Within RPBE, the (110) surface of D03 Fe3Co in Fm-3m (slab: large) is found to have an Ead of H using RPBE of -0.56 eV, an Ead of N using RPBE of -0.72 eV and a difference in energy of adsorption (H minus N) at the GGA-RPBE level of 0.16 eV.
NaLiLa₆Co₄Zn₂B₄ in P4mm was studied in r²SCAN+rVV10, where its compression modulus equals 42 GPa.
Within r²SCAN+U, FeWO₄ in P1̄ is found to have an E_form of -2.04 eV per atom. Measurements on FeWO4 (P2/c) find a formation enthalpy of -276 kcal/mol (298 K).
TlRh2O4 in Pnma was studied in r²SCAN, where its E_form equals -0.82 eV per atom.
Within HSE, Nb₃MoTe₆OF₂₃ in P1 is found to have a calculated smallest direct gap of 2.52 eV.
Sc2Hf3Ir3Cu2Sn2Sb3 in Imm2 was studied in r²SCAN, where its atomic volume equals 20.5 Å³ per atom.
K₂SrSnO₄(100) in I4̄ was studied in r²SCAN, where its adsorption energy of intact H₂ (r²SCAN) equals -0.18 eV.
Within r²SCANh, Rb₃La₃Ta₄NbReO₂₁ in P1 is found to have a calculated bandgap energy of 1.78 eV.